DFT results

Q: What does PBEsol give for the band of the bend of OH bonded to Hf and Si (mixed with the Si-O stretch of OH bonded to Si; bend of OH bonded to Si; the higher in wavenumber of 2 such; 2 modes per cell) at the reacting site before the step Hf-O-H* + GaMe3 → Hf-O-GaMe2* + CH4 (earlier: HfCl4 binds at O-H and loses Cl as HCl, then H2O replaces the grafted group's Cl with OH, releasing HCl (three times)) on Q³ α-cristobalite SiO2(101) surface (4.9 SiOH nm⁻²) (in-plane cell area of 1.6 nm²) (remark: not checked against measurements)?
A: The integrated IR absorption intensity per cell, polarised along the surface normal is 230 km/mol.